calcium titanium fluoride CaTiF5 (space group No. 15) / r2SCAN+U / wavenumber of the lowest optical phonon at the Γ point: 45 cm-1
tantalum heminitride (space group No. 164), spin-orbit: if heavy / the Boltzmann equation for a metal (r2SCAN, scaled by Ziman's formula, with PBEsol's spin-orbit correction) / resistivity due to phonon scattering at 77 K, calculated with Ziman's formula: 2.87 uOhm cm
tantalum niobium carbide Ta2NbC3 (space group No. 71) / linear response in r2SCAN / e-ph coupling parameter λ from the r²SCAN meta-GGA: 0.89
barium zinc antimonide BaZnSb2 (space group No. 139) / DFT-r2SCAN / incompressibility: 41 GPa
cubic ceric oxide / DFT-r2SCAN / incompressibility: 192 GPa; vs experimental value: bulk modulus 220 GPa (fluorite)
strontium gallium oxide Sr3Ga2O6 (space group No. 139) / TASK / calculated band gap: 2.6 eV
MnSn(PO4)2 (space group No. 11) / r2SCAN+U / mass density: 4.07 g/cc / formation energy with respect to competing phases: 32 meV/atom
copper magnesium oxide CuMg3O4 (space group No. 139) / DFT-r2SCAN / cell volume per atom: 9 Å^3/atom
intermetallic Y3Ir2In3 (space group No. 189) / DFT-r2SCAN / net magnetization: 0.0 Bohr magnetons per atom
cesium magnesium phosphide CsMgP (space group No. 129) / r2SCAN+rVV10 / calculated Eg^dir: 1.58 eV
titanium monoboride (space group No. 62) / phonons alone in r2SCAN, at 300 K / electron λ_mfp (300 K, r2SCAN, any SOC correction applied): 7.3 nm / phonon contribution to the electrical resistivity at 300 K at the r2SCAN level, with any spin-orbit coupling (SOC) correction included: 15.73 uOhm cm
intermetallic Sc3Pd4 (space group No. 148) / DFT-r2SCAN / cell volume per atom: 17 Å^3/atom